First-principles data

gaseous ZrCl(OH)2⁺, singlet, cation of: chlorodihydroxozirconium by ωB97X-D3(BJ) -> E_ZPE 0.745 eV, lowest vibrational frequency in the harmonic approximation 106 cm^-1, highest harmonic frequency 3892 cm^-1
Cl atom elimination from SeCl₂ upon gas-phase electron capture to leave the SeCl⁻ anion by CCSD(T)//ωB97X-D3(BJ) (remark: not checked against measurements) -> thermochemical threshold at 0 K -0.01 eV
a parallel bilayer of InSe sliding from AbbA BccB to AbbA CaaC stacking, under a vertical pressure of 8 GPa, sites lettered from the bottom, anions in capitals by r2SCAN+rVV10 (remark: this method missed its lab check) -> domain wall width w_shear (FK model) 1.50 nm
amorphous In-Ga-O with In:Ga = 2:1, O atom (bonded to 3 In and 1 Ga; 2.59 Å from the defect) at interstitial H (charge -1; as a hydroxyl; nearest metals Ga at 2.4 Å, In at 2.6 Å, In at 2.6 Å, Ga at 2.8 Å and In at 2.9 Å) by r2SCAN (remark: not checked against measurements; a learned potential made the glass; metals trap two of the electrons, and in HSE06 such forms are almost never as stable as charge +1; without the cell's charged background, about 0.2 eV higher per unit of positive charge; with the core hole its sign may differ) -> initial-state chemical shift of the O 1s binding energy from its mean in the defect-free film -0.04 eV, initial-state ΔBE(O 1s) vs. the same atom without the defect -0.08 eV
Si(111) with one H bonded to every outermost Si atom, etch step F2(g) → F (on a further H) + F (on a further Si), with the surface's Si-H parted, which frees HF (the first reaction of F2 near the Si-Si back bond of (*Si)3SiF), 1.15 nm² slab cell by rev-vdW-DF2//r2SCAN+rVV10 (remark: not checked against measurements) -> energy of the product relative to the separated reactants -6.50 eV
bare Ru(0001), intact adsorbed Mo(C6H6)2, coverage 0.99 per nm² by r2SCAN on r2SCAN+rVV10 geometries (remark: partly dissociated, with a bond stretched by over 18%; at best metastable, as a reacted form is lower) -> Φ (with adsorbate) 3.33 eV
Hf₀.₅Zr₀.₅O₂ (polar orthorhombic Pca2₁) doped with Ga on 12.5% of the cation sublattice and charge-balanced by vacancies on 3.12% of O sites, relaxed lattice parameters and positions (zero stress), one Hf₁₄Zr₁₄Ga₄O₆₂ SQS, no configurational averaging by r2SCAN (remark: not checked against measurements; the polar phase is strongly distorted) -> arithmetic mean of the Voigt and Reuss bulk moduli 184 GPa, shear modulus G (VRH) 82 GPa
tetragonal rutile stannic oxide, tin monovacancy (V_Sn), charge state -4, free-carrier scattering neglected, directionally averaged by PBEsol (partly with r2SCAN force constants) + T-matrix and Boltzmann transport (remark: the same calculation in r2SCAN missed its lab check on dopants that give free carriers; the defect's scattering is probably a little low; the change in the bonds probably reaches beyond the atoms calculated; a lower structure may have been missed; this charge state may not be the stable one) -> defect density required to reduce the lattice thermal conductivity by 10% at room temperature 8.6e+18 cm⁻³, defect density required to reduce the lattice thermal conductivity by 50% at room temperature 1.1e+20 cm⁻³
surface reaction CH₃NCH_ads → CH₃N_ads + CH_ads at the Al/Co-terminated (110) surface of CoAl by harmonic transition-state theory on optB88-vdW//rev-vdW-DF2 (remark: the same calculation in rev-vdW-DF2 missed its lab check on barriers) -> log₁₀ of the forward rate constant k_f (s⁻¹) at 200 °C 2.4, log₁₀ of the forward rate constant k_f (s⁻¹) at 300 °C 4.3, log₁₀ of the forward rate constant k_f (s⁻¹) at 400 °C 5.7, log10 of the reverse rate constant in s⁻¹ at 300 °C, per site at unit coverages 1.9
gaseous AuMe2(PMe3)⁻, singlet, in loosely held pieces, anion of: dimethyl(trimethylphosphine)gold by ωB97X-D3(BJ) -> minimum internuclear distance r_min(Au–C) 2.106 Å, Au-P internuclear distance 4.438 Å
gaseous TeMe(NCO)⁻, doublet, anion of: (isocyanato)(methyl)tellurium by ωB97X-D3(BJ) -> distance from central Te to ligand C 2.131 Å, Te-N internuclear distance 2.652 Å, angle subtended at Te by C and N 77 deg
amorphous In-Ga-Zn-O (In:Ga:Zn = 2:1:2), O atom (neighbours Ga at 1.85 Å (which has 3 O), Ga at 1.88 Å (5 O), Zn at 2.11 Å (4 O), Zn at 2.14 Å (5 O); 3.43 Å from the defect) at an O vacancy (charge +1; the missing O was bonded to 1 In, 1 Ga and 1 Zn; nearest metals Ga at 1.9 Å, Zn at 2.1 Å, Zn at 2.6 Å, In at 3.0 Å and Ga at 3.7 Å) by r2SCAN (remark: a learned potential made the glass; this form is never the stable one in HSE06) -> s-like net spin within the atom's PAW radius 0.004 electrons, p-orbital spin population in the atom's PAW sphere 0.054 electrons
Mo(NH₂)Cl* → Mo(NH)Cl* + H* on the Mo/N-terminated β-Mo₂N(001) surface by harmonic transition-state theory on r2SCAN+rVV10//rev-vdW-DF2 (remark: the same calculation in rev-vdW-DF2 missed its lab check on barriers; the program warned about an electronic state) -> log₁₀ of the forward rate constant k_f (s⁻¹) at 200 °C 2.2, log₁₀ of the forward rate constant k_f (s⁻¹) at 300 °C 4.2, log₁₀ of the forward rate constant k_f (s⁻¹) at 400 °C 5.6
rearranged form of amorphous SiO2 with F, one impact of a neutral 35 eV Ar atom, incident along the normal, aimed at a point 0.1 Å from the middle of the widest gap between the top atoms, on a line that passes 1.84 Å from F 0.5 Å below the top and 1.56 Å from O 1.2 Å below the top, slab at 0 K by r2SCAN molecular dynamics (remark: one trajectory, not a mean; a learned potential made the glass) -> largest depth attained by Ar along the inward normal from the uppermost host atom (negative above it) 4.04 Å, distance of closest approach between the projectile and any F atom 2.01 Å, distance of closest approach between the projectile and any O atom 1.63 Å, distance of closest approach between the projectile and any Si atom 1.83 Å
4H-SiC(0001) slab whose top-layer Si atoms are each capped with a single F, etch step (*C)3SiF + HF(g) → (*C)2SiF2 + *CH (HF breaking the Si-C back bond), A_cell = 0.98 nm² by r2SCAN+rVV10 (remark: on the hexagonally stacked one of this polytype's two terraces; charges from the smooth valence density) -> QTAIM charge of the reacting C atom in the transition state -2.62 e, QTAIM charge of the reacting Si atom in the transition state 2.92 e, QTAIM charge of the reacting F atom in the transition state -0.77 e, QTAIM charge of the reacting H atom in the transition state 0.57 e
electron-impact ion-pair formation from gas-phase InFI giving InI⁺ and F⁻ by ωB97M-V//ωB97X-D3(BJ) (remark: not checked against measurements) -> thermochemical threshold at 0 K 8.31 eV
Al(C2H5)3F adsorbed on Al/Ir-terminated IrAl(110) by r2SCAN+rVV10//rev-vdW-DF2 (remark: the same calculation in rev-vdW-DF2 missed its lab check; a bond is so stretched that an adsorbate may be little more than its pieces) -> energy of formation from Al(s), CH₄(g), HF(g) and H₂(g) 1.01 eV
amorphous In-Ga-O with In:Ga = 3:1, O atom (bonded to 4 In; 3.91 Å from the defect) at interstitial H (charge +1; as a hydroxyl; nearest metals In at 2.4 Å, Ga at 2.6 Å, In at 2.7 Å, In at 2.9 Å and Ga at 3.2 Å) by HSE06 on r2SCAN geometries (remark: such values missed their lab check; a learned potential made the glass) -> ¹⁷O quadrupole coupling C_Q (eQV_zz/h) 2.10 MHz
hydroxylated hexagonal La2O3(0001), with 10.0 OH per nm², Hf atom (in C6H16HfN2; bonded to 2 N, and to 3 O of the surface) of the adsorbed product of the step O-H* + O-Hf(NEtMe)3* → (O)2Hf(NEtMe)2* + HNEtMe (earlier: Hf(NEtMe)4 binds at O-H and loses NEtMe as HNEtMe), coverage 0.83 per nm² by r2SCAN+rVV10 (remark: one of several forms of this termination; the surface is metastable, as it has a lower form; the product may have lower forms) -> minimum bond distance r_min(Hf–N) 2.11 Å, Hf-N bond length (max) 2.17 Å, shortest Hf–O bond length to the surface 1.93 Å, largest Hf(adsorbate)–O(surface) bond distance 2.23 Å, vertical distance above the highest heavy atom of the adsorbate-free surface 1.0 Å
copper dialuminide in I4/mcm, gallium-on-copper substitution (Ga_Cu), chemical-potential range limited by precipitation of the pure elements or by vacancies forming spontaneously, without other compounds as competing phases by optB86b-vdW on r2SCAN geometries (remark: not checked against measurements) -> defect formation energy of dissolved Ga, Cu-rich chemical potentials, bulk Ga reference 0.67 eV, defect formation energy of dissolved Ga, Al-rich chemical potentials, bulk Ga reference 0.19 eV
Ni2Al3 in P-3m1, O trapped at a vacancy of Ni, O next to 4 Al by r2SCAN -> energy quantum of the softest of the three localised oxygen vibrations with the host held fixed 30 meV, O LVM energy (middle of 3 modes, fixed host) 43 meV, highest O vibrational frequency ħω in the rigid-lattice approximation 61 meV
a-InGaZnO₄ obtained at a quenching rate of 270 K ps⁻¹, O atom (bonded to 2 Ga; 3.86 Å from the defect) at an O vacancy holding one H (charge -1; as H on metal; the missing O was bonded to 1 In, 1 Ga and 1 Zn; nearest metals Zn at 1.5 Å, Ga at 2.0 Å, In at 2.8 Å, In at 3.2 Å and Ga at 3.3 Å) by r2SCAN (remark: such values missed their lab check; a learned potential made the glass; it may ionize in a larger cell; metals trap two of the electrons, and in HSE06 such forms are almost never as stable as charge +1) -> ¹⁷O quadrupole coupling C_Q (eQV_zz/h) -6.00 MHz, asymmetry η_Q of the quadrupole coupling tensor 0.43
amorphous In-Ga-O with In:Ga = 1:1, O atom (neighbours Ga at 1.87 Å (which has 4 O), Ga at 1.88 Å (4 O), Ga at 1.91 Å (3 O); 3.16 Å from the defect) at an O vacancy (charge 0; the missing O was bonded to 2 In and 1 Ga; nearest metals Ga at 1.5 Å, In at 1.7 Å, In at 2.7 Å, Ga at 3.1 Å and Ga at 3.2 Å) by r2SCAN (remark: such values missed their lab check; a learned potential made the glass) -> ¹⁷O quadrupole coupling C_Q (eQV_zz/h) 5.04 MHz, asymmetry η_Q of the quadrupole coupling tensor 0.63
amorphous Ga-Zn-O with Ga:Zn = 2:1, Ga atom (bonded to 5 O; 3.25 Å from the defect) at an O vacancy holding one H (charge +1; as H on metal; the missing O was bonded to 3 Ga; nearest metals Ga at 1.9 Å, Ga at 2.4 Å, Ga at 2.6 Å, Ga at 3.0 Å and Zn at 3.3 Å) by r2SCAN (remark: such values missed their lab check; a learned potential made the glass; includes a lasting rearrangement of the glass) -> C_Q (e²qQ/h) of ⁷¹Ga -9.6 MHz, asymmetry η_Q of the quadrupole coupling tensor 0.41
anatase TiO₂ co-doped with 1 Al and 1 P on Ti sites per 8 formula units, lowest-energy configuration in the search, zero-stress geometry, symmetry P1, a ≤ b along the parent anatase axes, single-domain crystal at constant strain, 0 K by r2SCAN+rVV10 with PBEsol's Born charges and ε∞ (remark: this method missed its lab check; the cell is polar, so this may be a frozen ferroelectric's response) -> ΔD/(ε_0 ΔE) along b between E = ±1 MV/cm 41.4, ΔP_b at 1 MV/cm (stiffer polarity) 3.58 μC/cm2, W_st (1 MV/cm, E ∥ b, stiffer sense) 1.78 J/cm³, b-axis polarization induced by a 1 MV/cm field of the softer polarity 3.58 μC/cm2, energy-storage density W at E = 1 MV/cm (E ∥ b, softer polarity) 1.79 J/cm³
a free-standing (111) film of 5 cation layers cut from monoclinic (P21/c) Hf0.5Zr0.5O2, Hf and Zr in alternate planes, with 1 × (O replaced by 2 F) on each face per 49 Å² cell by r2SCAN+rVV10 (remark: not checked against measurements) -> interlayer spacing between cation layers 1 and 2 (numbered from the surface with the higher vacuum level) 2.827 Å, interlayer spacing between cation layers 2 and 3 (numbered from the surface with the higher vacuum level) 2.825 Å, interlayer spacing between cation layers 3 and 4 (numbered from the surface with the higher vacuum level) 2.825 Å, interlayer spacing between cation layers 4 and 5 (numbered from the surface with the higher vacuum level) 2.828 Å
atomic O adsorbed on Mo(110) precovered with 5.3 Br per nm², 1.12 nm² cell by rev-vdW-DF2 -> net QTAIM charge on the adsorbate -1.05 e, adsorbate-induced work function change 0.08 eV, harmonic ν_max of the adsorbate 519 cm^-1
supported Ta_4 cluster on a single layer of WSe₂, most stable structure located, not reacted with the substrate by HSE06+D3(BJ)//r2SCAN+rVV10 (remark: the same calculation in r2SCAN+rVV10 missed its lab check) -> E_b/n relative to isolated gas-phase atoms (positive = bound) 4.67 eV
tetragonal Hf₀.₅Zr₀.₅O₂:Si (P42/nmc, Si at 18.8% of cations), relaxed lattice parameters and positions (zero stress), one Hf₁₃Zr₁₃Si₆O₆₄ SQS, no configurational averaging by PBEsol (remark: not checked against measurements; the tetragonal cell is distorted, and is tetragonal only on average; the cell is held, and may deform if free) -> ε_∞ (mean) 4.99
Ti-doped wurtzite GaN with Ti on 18.8% of cation sites and charge-compensating vacancies on 6.25% of cation sites, zero external stress, random alloy modelled by one Ga₃₆Ti₉N₄₈ SQS, no domain walls by HSE06 (remark: not checked against measurements) -> elastic modulus C11 299 GPa, elastic modulus C12 126 GPa, elastic modulus C13 99 GPa, elastic modulus C33 300 GPa, elastic modulus C44 83 GPa
the reaction Al(C2H5)(CH3)* → Al(CH3)* + C2H5* on Al-terminated Al3Ta(110) by harmonic transition-state theory on RPBE//rev-vdW-DF2 -> log₁₀ of the forward rate constant k_f (s⁻¹) at 200 °C 11.2, log₁₀ of the forward rate constant k_f (s⁻¹) at 300 °C 11.4, log₁₀ of the forward rate constant k_f (s⁻¹) at 400 °C 11.6, log10 of the reverse rate constant in s⁻¹ at 300 °C, per site at unit coverages 11.8
P-doped 4H-SiC (P6₃mc, 3.0×10²¹ cm⁻³, 6.25% of Si sites substituted), r2SCAN cell dimensions of the dopant-free crystal, periodic neutral dopants, k site 4-fold coordinated by C, local point group 3m, spin-orbit effects excluded by LAK on r2SCAN geometries (remark: not checked against measurements; another form is close in energy, and other methods may prefer it) -> VBM energy of the doped crystal relative to the pristine VBM, after alignment at the host cores -0.079 eV, remaining spectral weight at the top of the valence band 95 %, P contribution to the valence band maximum 1.0 %, ΔE_C on doping (host-core aligned) -0.169 eV, spectral weight retained by the conduction band edge 99 %, P-projected weight of the conduction-band edge 9.6 %